Calculated properties

With HSE06, we obtain for an As monovacancy near the interface of HfO2-capped, Ga-terminated GaAs(001) (distance into GaAs from interface 1 of 1.8 Å, interface 1 being the upper (001) face of GaAs with cation termination, against HfO2, neighbours 4 Ga) (remark: one site in one model; a metastable level; this method missed its lab check; includes rebonding) a vertical level above valence band of GaAs (charge +3 to +2) of 1.01 eV, a relaxation energy after the vertical transition (charge +3 to +2) of 0.65 eV, a vertical level above valence band of GaAs (charge +2 to +3) of -0.37 eV, a relaxation energy after the vertical transition (charge +2 to +3) of 0.73 eV and a mass-weighted displacement ΔQ between the charge states (+3/+2) of 9.7 amu^½ Å. Calculations on an As vacancy near the interface of pseudomorphic In0.5Ga0.5P on GaAs(001) (7.7 Å into the GaAs from interface 1, at a site bonded to 4 Ga) with HSE06 (remark: one site in one model; a metastable level; the defect moves or rebonds away from this site; not converged with the cell's size; this method missed its lab check) yield a vertical level above valence band of GaAs (charge -2 to -3) of 1.00 eV, a relaxation energy after the vertical transition (charge -2 to -3) of 0.28 eV, a vertical level above valence band of GaAs (charge -3 to -2) of 0.57 eV, a relaxation energy after the vertical transition (charge -3 to -2) of 0.15 eV and a mass-weighted displacement ΔQ between the charge states (-2/-3) of 3.3 amu^½ Å. With HSE06, we obtain for an As vacancy near the interface of pseudomorphic Al0.25Ga0.75As on GaAs(001) (5.0 Å into the Al0.25Ga0.75As from interface 1, at a site bonded to 1 Al + 3 Ga) (remark: one site in one model; a metastable level; this method missed its lab check) a vertical level above valence band of GaAs (charge +3 to +2) of 0.39 eV, a relaxation energy after the vertical transition (charge +3 to +2) of 0.35 eV and a mass-weighted displacement ΔQ between the charge states (+3/+2) of 4.8 amu^½ Å.